{"formula": "elementary step CH3CH2OH* → CH3CH2O* + H* on EtCp-covered Mo(110) (2.3 EtCp nm⁻²)", "case": "periodic surface cell of 1.75 square nanometres", "xc": "RPBE//rev-vdW-DF2", "remark": "any barrier to entering the layer is left out", "energy of the transition state relative to the gas-phase reactant [eV]": 0.88}
{"formula": "the reaction Ru(cymene)(chd)* → Ru(cymene)* + chd* on Ru(10-15) precovered with 5.9 CO per nm²", "case": "1.69 nm² cell, chd: 1,3-cyclohexadiene, cymene: p-cymene", "xc": "optB88-vdW//rev-vdW-DF2", "remark": "the same calculation in rev-vdW-DF2 missed its lab check on clean surfaces' barriers; any barrier to entering the layer is left out", "energy of the transition state relative to the gas-phase reactant [eV]": -3.66}
{"formula": "*CH3CH2I → *CH3CHI + *H on PF3*-precovered Rh(111), 3.0 PF3* nm⁻²", "case": "periodic surface cell of 1.01 square nanometres", "xc": "rev-vdW-DF2", "remark": "this method missed its lab check on clean surfaces' barriers; the barrier may be too high, as the path starts above the reactants' lowest state; any barrier to entering the layer is left out; only an estimate, as no saddle converged; a reactant or product has no intact minimum; further bonds break past the saddle", "energy of the transition state relative to the gas-phase reactant [eV]": -0.62}
{"formula": "*HCOOH → *HCOO + *H on CO*-precovered Ir(211), 9.1 CO* nm⁻²", "case": "periodic surface cell of 1.09 square nanometres", "xc": "rev-vdW-DF2", "remark": "this method missed its lab check on clean surfaces' barriers; any barrier to entering the layer is left out", "energy of the transition state relative to the gas-phase reactant [eV]": -0.13}